monoclinic Mg(ClO4)2·4H2O [No. 12] was studied in r²SCAN+rVV10, where its energy of formation equals -0.87 eV per atom. Experimentally, Mg(ClO4)2(H2O)4 (phase not stated) has a formation enthalpy of -438.6 kcal/mol.
SiC: 4H-SiC with 2 Cl and 1 H added, in charge state +2, structure 2773d4 was studied in PBEsol, where its energy from the start equals 1.61 eV.